r2SCAN run on amorphous InGaZnO4 (cooled at 270 K/ps), Zn atom (bonded to 5 O; 3.86 Å from the defect) at an O vacancy (charge +2; the missing O was bonded to 2 In and 1 Zn; nearest metals Zn at 2.0 Å, In at 2.0 Å, In at 2.6 Å, Ga at 3.1 Å and Ga at 3.2 Å) (remark: not checked against measurements; a learned potential made the glass; without the cell's charged background, about 0.2 eV higher per unit of positive charge; with the core hole its sign may differ) finished: initial-state Zn 1s binding-energy shift (relative to its element's mean in the defect-free film) = -0.22 eV, initial-state Zn 1s binding-energy shift (relative to the same atom without the defect) = -0.03 eV